Calculated properties

Task: estimate the PBEsol result for MgZn$_6$S$_6$Se (R3m).
Answer: harmonic mean of the directional hole effective masses 0.417 m0

Q: What does PBEsol give for MgHg$_2$Be$_2$Te$_5$ (Imm2)?
A: The harmonic mean of the directional hole effective masses is 0.195 m0.

Q: What does r²SCAN+rVV10 give for Pb3O4 (Pbam) (-1% biaxial strain in the (001) plane)?
A: The harmonic mean of the directional hole effective masses is 0.417 m0, the elastic strain energy is 1.118 meV/atom and the avg. in-plane stress (+ = tension) is -1.121 GPa.

Task: estimate the r²SCAN+D3(BJ) result for C$_3$H$_3$N$_7$S$_3$ (P$\bar{1}$) (remark: doubtful).
Answer: harmonic mean of the directional hole effective masses 4.903 m0

Task: estimate the GAM result for C$_6$H$_4$INO (P2$_1$) (remark: doubtful).
Answer: harmonic mean of the directional hole effective masses 4.642 m0

Q: What does PBEsol give for Pb$_5$S$_2$SeTe$_2$ (I4mm)?
A: The harmonic mean of the directional hole effective masses is 0.229 m0 and the median energy of optical excitations is 2.197 eV.

Q: What does PBEsol give for CsAlSe$_2$ (C2/c) (same cell size and shape as CsGaSe$_2$)?
A: The harmonic mean of the directional hole effective masses is 1.375 m0, the Voigt–Reuss–Hill shear modulus is 7.51 GPa, the Young's modulus (Voigt–Reuss–Hill average) is 19.17 GPa, the Poisson's ratio (Voigt–Reuss–Hill average) is 0.277 and the speed of sound (longitudinal, polycrystalline) is 2.479 km s⁻¹.

Q: What does r²SCAN+D3(BJ) give for MoW$_3$S$_7$Te (P3m1)?
A: The harmonic mean of the directional hole effective masses is 1.144 m0.

Task: estimate the r2SCAN result for Li$_4$Sr$_4$Bi$_3$Sb (I4mm) (uniaxially strained by +1.5% along [100], zero transverse strain).
Answer: harmonic mean of the directional hole effective masses 0.234 m0, elastic strain energy 1.385 meV/atom and σ (uniaxial, tension positive) 0.992 GPa

Q: What does r²SCAN+D3(BJ) give for SnO (Pmn21) (+3.6% shear strain between [001] and [010])?
A: The harmonic mean of the directional hole effective masses is 0.720 m0, the elastic strain energy is 1.342 meV/atom and the shear stress is 0.608 GPa.

Q: What does PBEsol give for CdGa$_4$O$_7$ (C2/c) (remark: doubtful)?
A: The harmonic mean of the directional hole effective masses is 1.489 m0.

Q: What does r2SCAN give for HfSi$_2$O$_6$ (C222) (at 5 GPa) (remark: doubtful)?
A: The harmonic mean of the directional hole effective masses is 1.778 m0.

Q: What does r2SCAN give for Ge5Si2 (R3m) (at 1.5 GPa)?
A: The harmonic mean of the directional hole effective masses is 0.114 m0.

Task: estimate the r2SCAN result for Lu$_2$C$_2$N$_4$O (C2/c) (remark: doubtful).
Answer: harmonic mean of the directional hole effective masses 1.546 m0

Task: estimate the r2SCAN result for Ga$_2$S$_3$ (digallium trisulfide) (I4$_1$md) (ε_[001] = -1%, uniaxial).
Answer: harmonic mean of the directional hole effective masses 0.680 m0, elastic strain energy 0.525 meV/atom and σ (uniaxial, tension positive) -0.575 GPa

Task: estimate the rVV10 result for urea (CH4N2O) (P-421m) (at 1 GPa).
Answer: harmonic mean of the directional hole effective masses 4.595 m0

Q: What does r2SCAN give for BaLaAlS4 (P21/m)?
A: The harmonic mean of the directional hole effective masses is 0.685 m0.

Task: estimate the r²SCAN+D3(BJ) result for CB$_4$Cl$_6$O (R3m) (at 0.5 GPa) (remark: doubtful).
Answer: harmonic mean of the directional hole effective masses 5.885 m0

Q: What does PBEsol give for Li$_3$AsO$_4$ (lithium orthoarsenate) (P$\bar{4}$3n) (under biaxial strain of +3% in the (001) plane, other dimensions fixed)?
A: The harmonic mean of the directional hole effective masses is 1.862 m0, the median energy of optical excitations is 9.405 eV, the elastic strain energy is 7.609 meV/atom and the avg. in-plane stress (+ = tension) is 4.178 GPa.

Q: What does GAM give for B$_4$NP$_2$As (Pm)?
A: The harmonic mean of the directional hole effective masses is 0.321 m0.

Q: What does mBEEF give for SrGe$_2$I$_6$ (C2/m) (under biaxial strain of +2% in the (001) plane, other dimensions fixed) (remark: doubtful)?
A: The harmonic mean of the directional hole effective masses is 1.046 m0.

Q: What does WC give for Rb$_3$TcO$_4$ (I$\bar{4}$2m) (uniaxially strained by +2% along [100], zero transverse strain) (remark: doubtful)?
A: The harmonic mean of the directional hole effective masses is 6.293 m0.

Q: What does SCAN give for FrKLaAgCl6 (F-43m)?
A: The harmonic mean of the directional hole effective masses is 0.935 m0.

Task: estimate the mTASK result for MgMnSe$_2$ (P$\bar{4}$m2) (-1% equibiaxial strain in (001)).
Answer: harmonic mean of the directional hole effective masses 0.531 m0

Q: What does r2SCAN give for Mg$_4$TiSnO$_8$ (P$\bar{1}$) (remark: doubtful)?
A: The harmonic mean of the directional hole effective masses is 2.207 m0.

Task: estimate the r2SCAN result for Cd$_2$Mg$_4$S$_5$Se (P3m1).
Answer: harmonic mean of the directional hole effective masses 0.507 m0

Q: What does r2SCAN give for PbCdSnSe3 (P3m1)?
A: The harmonic mean of the directional hole effective masses is 0.365 m0.

Task: estimate the PBEsol result for Pb2MgZnS4 (Pm) (on the lattice of Pb2MgZnSe4) (remark: doubtful: a control may not isolate what it is meant to, or may not be quite as described).
Answer: harmonic mean of the directional hole effective masses 1.107 m0

Task: estimate the r²SCAN+rVV10 result for Sb$_3$Cl$_{14}$Br (I4/m) (remark: doubtful).
Answer: harmonic mean of the directional hole effective masses 6.095 m0

Q: What does PBEsol+U give for Hf2SiGeO8 (I-4m2)?
A: The harmonic mean of the directional hole effective masses is 2.642 m0.

Q: What does PBEsol give for RbKC$_2$ (Cc) (remark: doubtful)?
A: The harmonic mean of the directional hole effective masses is 4.921 m0.

Q: What does r2SCAN give for CdHfF$_6$ (R$\bar{3}$) (remark: doubtful)?
A: The harmonic mean of the directional hole effective masses is 1.002 m0.